First-principles data

ωB97M-V//ωB97X-D3(BJ) gives gaseous RuCl(CO)3⁺ (cation of: tricarbonylchlororuthenium) a spin multiplicity of the ground state of 1.
ωB97M-V//ωB97X-D3(BJ) gives gaseous Ni(NH2)⁺ (cation of: amidonickel) a spin multiplicity of the ground state of 3.